Calculated properties

SiH$_{4}$ on O-precovered Mo(110) (10.7 O/nm²), A = 1.12 nm² | optB88-vdW//rev-vdW-DF2 (remark: the same calculation in rev-vdW-DF2 missed its lab check on clean surfaces; an adsorbed state may be short-lived; it may split as it lands; the layer has a lower arrangement that the search missed) | E$_{ads}$ (negative if bound): -0.68 eV
the reaction CH3C(O)O* + O* → CH2C(O)O* + OH* on Ru(0001) | optB88-vdW//rev-vdW-DF2 (remark: not checked against measurements) | surface reaction energy ΔE, each adsorbate in its own cell: 0.86 eV
gaseous Ti(NCO)4, name: tetrakis(isocyanato)titanium | binary-encounter-Bethe (BEB) theory on Hartree-Fock orbitals with an ωB97M-V threshold (remark: not checked against measurements; Hartree-Fock's electronic state may differ from DFT's) | total electron-impact ionization cross section Q$_{ion}$(100 eV): 18.2 Å² | total electron-impact ionization cross section Q$_{ion}$(200 eV): 15.8 Å² | total electron-impact ionization cross section Q$_{ion}$(500 eV): 9.93 Å² | total electron-impact ionization cross section Q$_{ion}$(1000 eV): 6.20 Å²
gas-phase reaction CoI2 → Co + I2 | rev-vdW-DF2//PBE0-D3(BJ) (remark: not checked against measurements; spin-orbit coupling is treated only roughly) | enthalpy of reaction at 298 K: 390.1 kJ/mol
polar o-ZrO$_{2}$ co-doped on the cation sublattice with Sr (3.12%) and Ta (6.25%), zero external stress, random alloy modelled by one Zr$_{29}$Ta$_{2}$SrO$_{64}$ SQS | hybrid DFT (HSE06) (remark: not checked against measurements) | calculated band-gap energy (counting any defect levels): 5.27 eV
polar Pca2₁ HfO$_{2}$ containing Mg on 3.12% of cation sites together with compensating O-site vacancies on 1.56% of O sites, film orientation (111), biaxial strain -1%, alloy model: one Hf$_{31}$MgO$_{63}$ SQS, domain state: single, tensor axes: 1 = long axis, 3 = P direction from the fluorite reference | r2SCAN+rVV10 (remark: not checked against measurements) | elastic constant C$_{44}$: 94 GPa | elastic constant C$_{55}$: 95 GPa | elastic constant C$_{66}$: 135 GPa
amorphous In-Ga-Zn-O (In:Ga:Zn = 1:1:4), O atom (bonded to 1 In, 1 Ga and 1 Zn; 2.84 Å from the defect) at interstitial H (charge -1; as H on metal; nearest metals Ga at 1.5 Å, In at 2.3 Å, Zn at 2.5 Å, Zn at 2.5 Å and Zn at 3.1 Å) | LAK on r2SCAN geometries (remark: such values missed their lab check; a learned potential made the glass; usually not the lowest form at this charge; includes a lasting rearrangement of the glass) | electric quadrupole coupling constant C_Q of the O-17 nucleus: 3.02 MHz
antipolar orthorhombic Pbca HfO$_{2}$ with a lanthanum cation fraction of 6.25% and a compensating oxygen-vacancy concentration of 1.56% of O sites, zero external stress, random alloy modelled by one Hf$_{30}$La$_{2}$O$_{63}$ SQS | r2SCAN+rVV10 (remark: not checked against measurements) | ΔE relative to the polar Pca2_1 phase: -11.0 meV per formula unit
MgO/BeO superlattice (rock salt, (111) orientation), 4 and 2 cation planes in turn, stress-free, space group Cm, pseudocubic axes a ≤ b ≤ c, single domain at 0 K and fixed strain | DFT (LDA) (remark: not checked against measurements; the rock-salt cell is partly reconstructed; functionals give different space groups; r2SCAN+rVV10 misses the rise in permittivity seen in real (Be,Mg)O films) | minimum eigenvalue of the total (electronic + ionic) dielectric tensor: 8.11 | intermediate principal static dielectric constant: 11.2 | max. principal static k-value: 11.3
clean (2×2) adatom-reconstructed Si(111) surface, with rest atoms, after uptake of 5.2 H atoms/nm², removal of one surface atom as SiH(g), cell area 1.53 nm² | HSE06//r2SCAN+rVV10 (remark: not checked against measurements; a rebuilt layer, which a real surface needn't reach; an upper bound) | removal energy of the most easily removed site found, with surface species providing any ligands: 4.94 eV
a-SiO$_{2}$ slab with 4.1 surface OH per nm², triethylaluminium adsorbed on a full inhibitor layer of (dimethylamino)trimethylsilane (bound by SiMe3(NMe2) + H* → SiC3H9* + C2H7N; 2.8 per nm²), 1.45 nm² slab cell, gas phase at 10 Pa | transition-state theory on ωB97M-V//r2SCAN+rVV10 (remark: not checked against measurements; one patch of a glass that a learned potential made; the slab has a lower form; with estimated vibrations) | log10 of the fractional coverage of physisorbed or chemisorbed intact molecules in equilibrium with the gas at 250 °C, not counting reactions: -6.6
an O vacancy holding one H in amorphous In-Ga-Zn oxide (In:Ga:Zn = 2:1:2), mean over sites | hybrid DFT (HSE06) (remark: a learned potential made the glass; not checked against measurements; in r2SCAN it would probably ionise first at some sites) | min. single-hop energy barrier for hydroxyl formation from H bound to metal, charge state +1: 1.27 eV